Calculated properties

| formula | case | theory | result |
|---|---|---|---|
| stannite-type Cu$_2$HgGeS$_4$ | -2% uniaxial strain along [100] | r2SCAN+D3(BJ)+SOC | energy relative to the unstrained cell 1.211 meV/atom; uniaxial stress, positive in tension -0.974 GPa |
| chalcopyrite CdGeAs$_2$ | +1.5% biaxial strain in the (110) plane | r2SCAN | energy relative to the unstrained cell 3.911 meV/atom; mean in-plane stress, positive in tension 1.678 GPa |